PBE gives WGeO₄ [F4̄3m] (at 1.5 GPa) a calculated electronic band gap of 2.86 eV.

PBE predicts that Al₂NP [P3m1] (-1.5% biaxial strain in the (0001) plane) has a volume of 14.9 Å^3/atom.

rev-vdW-DF2 gives orthorhombic ditungsten carbide (-2.4% biaxial strain in the (001) plane) a density of states N(E) averaged over approximately E_F ± 0.4 eV of 0.469 states/eV per atom.

PW91 predicts that Pb2TeO5 [C2/c] has a calculated electronic band gap of 2.07 eV.